Computed values

NpPt (Cmcm), (010) surface, 15.4 Å film | GGA-PBEsol | E_vac − E_F: 3.06 eV